First-principles data

Ti-alloyed polar Pca2₁ HfO2 with Ti on 18.8% of cation sites, zero stress, one Hf26Ti6O64 SQS supercell, best unconstrained minimum-energy path found for switching 32 f.u. by DFT (PBEsol) (remark: not checked against measurements; the saddle is unconfirmed) → transition-state energy for polarization switching, relative to the initial polar state 31.8 meV per formula unit
polar Pca21 ZrO2 containing 6.25 Sr atoms per 100 cation sites and 3.12 compensating vacancies per 100 O sites (dopants successively filling adjacent cation sheets normal to [001]), stress-free Zr30Sr2O62 supercell, lowest-barrier unconstrained polarization reversal pathway found in 32 f.u. by DFT (PBEsol) (remark: not checked against measurements) → transition-state energy for polarization switching, relative to the initial polar state 52.2 meV per formula unit
In-doped wurtzite Ga0.75Sc0.25N with In on 12.5% of cation sites, zero stress, one Ga30Sc12In6N48 SQS supercell, best unconstrained minimum-energy path found for switching 48 f.u. by r²SCAN+rVV10 (remark: not checked against measurements) → transition-state energy for polarization switching, relative to the initial polar state 92.1 meV per formula unit
La/Ta co-substituted Pca2₁ HfO2 (La on 3.12% of cation sites, Ta on 3.12% of cation sites), all stresses relaxed to zero, one SQS model Hf30LaTaO64, homogeneous (not domain-wall) switching with polar and spacer layers swapped by r²SCAN+rVV10 (remark: not checked against measurements; another path to the same state is lower) → transition-state energy for polarization switching, relative to the initial polar state 79.0 meV per formula unit
polar orthorhombic (Pca21) Hf0.5Zr0.5O2 with La on 3.12% of the cation sites, Ga on 3.12% of the cation sites and compensating vacancies on 1.56% of the O sites, stress-free, one quasi-random Hf15Zr15LaGaO63 cell, uniform polarization reversal with the polar and spacer layers swapping roles by r²SCAN+rVV10 (remark: not checked against measurements; the band's highest image may be no saddle; another path to the same state is lower) → transition-state energy for polarization switching, relative to the initial polar state 90.0 meV per formula unit
wurtzite-type Al0.75Sc0.25N containing Ge at 12.5% of cation sites and charge-balancing cation vacancies at 4.17% of cation sites, zero stress, one Al28Sc12Ge6N48 SQS supercell, best unconstrained minimum-energy path found for switching 48 f.u. by DFT (r2SCAN) (remark: not checked against measurements) → transition-state energy for polarization switching, relative to the initial polar state 60.1 meV per formula unit
polar orthorhombic (Pca21) HfO2 with Sc on 12.5% of the cation sites and F on 6.25% of the anion sites, stress-free, one quasi-random Hf28Sc4O60F4 cell, uniform polarization reversal through the tetragonal structure by DFT (PBEsol) (remark: not checked against measurements; the tetragonal structure is distorted) → transition-state energy for polarization switching, relative to the initial polar state 80.1 meV per formula unit, end-point energy difference of the switching path (final minus initial) at fixed dopant arrangement 3.9 meV per formula unit, switched charge density along c divided by two (P_s) 49.7 μC cm⁻²
polar o-Hf0.5Zr0.5O2 with 6.25% of the cations replaced by Al and 1.56% of the O sites left vacant as compensation, zero stress, one Hf15Zr15Al2O63 SQS supercell, coherent switching path through the t-phase by r²SCAN+rVV10 (remark: not checked against measurements; the tetragonal structure is distorted) → transition-state energy for polarization switching, relative to the initial polar state 49.2 meV per formula unit, end-point energy difference of the switching path (final minus initial) at fixed dopant arrangement 37.9 meV per formula unit, switched charge density along c divided by two (P_s) 43.1 μC cm⁻²
polar orthorhombic (Pca21) Hf0.5Zr0.5O2 with In on 12.5% of the cation sites and Nb on 12.5% of the cation sites, stress-free, one quasi-random Hf12Zr12In4Nb4O64 cell, uniform polarization reversal with the polar and spacer layers swapping roles by r²SCAN+rVV10 (remark: not checked against measurements; another path to the same state is lower) → transition-state energy for polarization switching, relative to the initial polar state 60.8 meV per formula unit
Ca-Ta co-doped wurtzite GaN with 8.33% Ca and 4.17% Ta on the cation sites, zero stress, one Ga42Ca4Ta2N48 SQS supercell, best unconstrained minimum-energy path found for switching 48 f.u. by DFT (PBEsol) (remark: not checked against measurements) → transition-state energy for polarization switching, relative to the initial polar state 90.4 meV per formula unit
Sc-doped wurtzite AlN with Sc on 41.7% of cation sites, (0001) film under -2% biaxial strain, one quasirandom Al28Sc20N48 supercell, lowest of the unconstrained polarization-reversal paths found, 48 f.u. reversed by DFT (PBEsol) (remark: not checked against measurements) → transition-state energy for polarization switching, relative to the initial polar state 62.1 meV per formula unit
polar o-Hf0.5Zr0.5O2 with 3.12% of the cations replaced by Mg and 1.56% of the O sites left vacant as compensation, (001) thin film, in-plane biaxial strain +2%, one Zr16Hf15MgO63 quasirandom supercell, homogeneous ferroelectric switching along the Pbcm path in which O²⁻ penetrates the cation planes by DFT (r2SCAN) (remark: not checked against measurements) → transition-state energy for polarization switching, relative to the initial polar state 167.5 meV per formula unit, end-point energy difference of the switching path (final minus initial) at fixed dopant arrangement 0.7 meV per formula unit, switched charge density along c divided by two (P_s) 71.4 μC cm⁻²